Calculations on Re migration by the vacancy mechanism in Nb4N3 [I4/mmm] (on Nb's site, paired with a vacancy of Nb) with DFT-r2SCAN (remark: not checked against measurements; activation energies built on it missed their lab check) yield a migration barrier within the (001) plane of 3.75 eV, an upper bound on the barrier to 3D long-range migration, Em of 4.75 eV and a peak energy of the highest impurity–vacancy exchange step, measured from the most strongly bound impurity–vacancy pair of 3.75 eV.